Calculated properties

1. YSc2Rh3 in P4/mmm: DFT-r2SCAN Sc–Rh nearest-neighbor distance 2.78 Å, Y–Rh nearest-neighbor distance 2.95 Å
2. CsCl-type HgCe: DFT-r2SCAN Ce–Hg nearest-neighbor distance 3.34 Å
3. CdRb4Br6 in R-3c: r2SCAN+rVV10 Cd–Br nearest-neighbor distance 2.81 Å, Rb–Br nearest-neighbor distance 3.34 Å
4. Pt6ZrMg in P4/mmm: DFT-r2SCAN Mg–Pt nearest-neighbor distance 2.79 Å, Pt–Pt nearest-neighbor distance 2.79 Å, Zr–Pt nearest-neighbor distance 2.82 Å